First-principles data

Crystal, Symmetry, System, Method, Remark, Result
MgZn2Se3, I-4m2, "neutral Cu interstitial, 30-atom cell, from the pure elements", AM05, doubtful: it includes the strain energy of another functional's geometry, formation energy 2.3 eV
rhombohedral NaLi₂Au₃C₆, #155, -, GGA-PBEsol, -, static dielectric constant 8